r2SCAN predicts that Pb3Pd8Si [#187] (at 12 gigapascals) has an electronic density of states near the Fermi level (within about 0.4 eV) of 0.397 states/eV per atom.
PBEsol gives NiCo4Si10 [#166] (under +1.5% shear between [1-100] and [0001]) an electronic density of states near the Fermi level (within about 0.4 eV) of 0.296 states/eV per atom, an energy difference ΔE with respect to the unstrained lattice of 0.648 meV per atom and a shear stress σ_s of 1.098 GPa.
PBE gives MoCr2O9 [#65] an electronic density of states near the Fermi level (within about 0.4 eV) of 0.360 states/eV per atom.
PBEsol gives CoWSi [#38] an electronic density of states near the Fermi level (within about 0.4 eV) of 0.601 states/eV per atom.
rev-vdW-DF2 gives ReMo2TaS8 [#25] (under biaxial strain of -1.5% in the (010) plane, other dimensions fixed) an electronic density of states near the Fermi level (within about 0.4 eV) of 0.429 states/eV per atom, an energy difference ΔE with respect to the unstrained lattice of 6.639 meV per atom and a half-trace of the in-plane stress tensor (compression negative) of -3.612 GPa.
PBEsol predicts that Ti5VO10 [Amm2] (+2% biaxial strain in the (001) plane) has an electronic density of states near the Fermi level (within about 0.4 eV) of 0.645 states/eV per atom, a near-E_F spin polarization of 43.22 %, a largest atomic spin magnetic moment of 1.567 Bohr magnetons, an energy difference ΔE with respect to the unstrained lattice of 5.749 meV per atom and a half-trace of the in-plane stress tensor (compression negative) of 3.790 GPa.
LDA gives spinel Co3S4 an electronic density of states near the Fermi level (within about 0.4 eV) of 0.667 states/eV per atom.
Measurements on Fe3O4 (Fd-3m) at ambient pressure find an ordered moment of 3.82 μB (single crystal, for Fe, 298 K, A (tetrahedral) site, 1.2% Ti, room temperature uncertain). PBE predicts that magnetite (Fe3O4) [#227] (at 2 gigapascals) has an electronic density of states near the Fermi level (within about 0.4 eV) of 0.444 states/eV per atom, a near-E_F spin polarization of -75.67 % and a largest atomic spin magnetic moment of 3.356 Bohr magnetons.
LDA (VWN) gives Pb2Mn2Ca [#139] (spins antiparallel between neighbouring (100) planes) an electronic density of states near the Fermi level (within about 0.4 eV) of 0.702 states/eV per atom and a largest atomic spin magnetic moment of 3.557 Bohr magnetons.
PBE gives Cu2SiO4 [#141] (under biaxial strain of +2.4% in the (001) plane, other dimensions fixed) an electronic density of states near the Fermi level (within about 0.4 eV) of 0.225 states/eV per atom, a near-E_F spin polarization of -7.11 %, a largest atomic spin magnetic moment of 0.575 Bohr magnetons, an energy difference ΔE with respect to the unstrained lattice of 18.12 meV per atom and a half-trace of the in-plane stress tensor (compression negative) of 10.20 GPa.
r2SCAN predicts that Nb2ZrHfO8 [#25] (under biaxial strain of +0.75% in the (001) plane) (remark: doubtful: the average over energy may be far from the value at the Fermi level itself, and can even change the other way) has an electronic density of states near the Fermi level (within about 0.4 eV) of 0.504 states/eV per atom.
PBE gives klockmannite CuSe (at 5 gigapascals) an electronic density of states near the Fermi level (within about 0.4 eV) of 0.347 states/eV per atom.
PBE gives TiNb2Mo3N6 [P3m1] an electronic density of states near the Fermi level (within about 0.4 eV) of 0.431 states/eV per atom.
PBEsol gives Nb2TaC3 [#187] (under biaxial strain of +2.4% in the (0001) plane, other dimensions fixed) an electronic density of states near the Fermi level (within about 0.4 eV) of 0.443 states/eV per atom, an energy difference ΔE with respect to the unstrained lattice of 26.64 meV per atom and a half-trace of the in-plane stress tensor (compression negative) of 12.92 GPa.
LDA gives WTa [#141] an electronic density of states near the Fermi level (within about 0.4 eV) of 0.722 states/eV per atom.
r²SCAN+rVV10 gives CoNiSi4 [R-3m] (-1.6% biaxial strain in the (0001) plane) an electronic density of states near the Fermi level (within about 0.4 eV) of 0.168 states/eV per atom.
r2SCAN gives ZrNbN2 [Imma] an electronic density of states near the Fermi level (within about 0.4 eV) of 0.385 states/eV per atom.
PBE gives Ni5Co4Fe3 [#25] (under +5.4% shear between [001] and [010]) an electronic density of states near the Fermi level (within about 0.4 eV) of 0.863 states/eV per atom, a near-E_F spin polarization of -44.45 % and a largest atomic spin magnetic moment of 2.738 Bohr magnetons.
r2SCAN predicts that B2 NiMn (under biaxial strain of +2.4% in the (110) plane) (remark: not the ground state) has an electronic density of states near the Fermi level (within about 0.4 eV) of 0.578 states/eV per atom, a largest atomic spin magnetic moment of 3.903 Bohr magnetons, an energy difference ΔE with respect to the unstrained lattice of 10.01 meV per atom and a half-trace of the in-plane stress tensor (compression negative) of 5.414 GPa.
PBE predicts that Zr5HfN6 [#187] has an electronic density of states near the Fermi level (within about 0.4 eV) of 0.264 states/eV per atom.
PBEsol predicts that MnLiSeTe [#8] (-1.5% uniaxial deformation along [100]) has an electronic density of states near the Fermi level (within about 0.4 eV) of 0.275 states/eV per atom, a largest atomic spin magnetic moment of 3.867 Bohr magnetons and a σ_uniaxial (tensile > 0) of -0.577 GPa.
PBEsol gives CoZnO2 [P3m1] (no spin) an electronic density of states near the Fermi level (within about 0.4 eV) of 0.845 states/eV per atom and a ΔE vs. the FM-initialized calculation of 506.0 meV per Co atom.
WC gives ZrTa7C8 [P2/m] (at 7.5 GPa) an electronic density of states near the Fermi level (within about 0.4 eV) of 0.310 states/eV per atom.
PBE predicts that Ti2CaO4 [#63] (+1.6% uniaxial deformation along [010]) has an electronic density of states near the Fermi level (within about 0.4 eV) of 0.420 states/eV per atom, an energy difference ΔE with respect to the unstrained lattice of 1.802 meV per atom and a σ_uniaxial (tensile > 0) of 3.452 GPa.
LAK gives WCu5 [P6322] (at 9 GPa) an electronic density of states near the Fermi level (within about 0.4 eV) of 0.556 states/eV per atom.
LDA predicts that Fe4MnB2P [#140] (under biaxial strain of -1.5% in the (100) plane) has an electronic density of states near the Fermi level (within about 0.4 eV) of 1.101 states/eV per atom, a near-E_F spin polarization of -12.36 % and a largest atomic spin magnetic moment of 1.544 Bohr magnetons.
revTPSS gives Ag2RbCsF6 [#123] (P4/mmm site ordering, fraction of unlike pairs = 33%) (remark: doubtful: the cells may differ in a second way, such as a distortion that only some of them made, so their differences needn't come from the stated change) an electronic density of states near the Fermi level (within about 0.4 eV) of 0.278 states/eV per atom.
PBE gives SrEuO2 [#10] an electronic density of states near the Fermi level (within about 0.4 eV) of 0.542 states/eV per atom, a near-E_F spin polarization of 81.59 % and a largest atomic spin magnetic moment of 6.585 Bohr magnetons.
optB86b-vdW gives HgPb2Se3 [#164] an electronic density of states near the Fermi level (within about 0.4 eV) of 0.601 states/eV per atom.
PBE+D3(BJ) predicts that Sn2Mo2S7Se [#156] has an electronic density of states near the Fermi level (within about 0.4 eV) of 0.188 states/eV per atom.
r2SCAN predicts that TaVC2 [#174] (remark: doubtful: the average over energy may be far from the value at the Fermi level itself, and can even change the other way) has an electronic density of states near the Fermi level (within about 0.4 eV) of 0.442 states/eV per atom.
r²SCAN+D3(BJ) gives AuCdSn2 [P-6m2] (P-6m2 order with 50% unlike pairs) an electronic density of states near the Fermi level (within about 0.4 eV) of 0.429 states/eV per atom.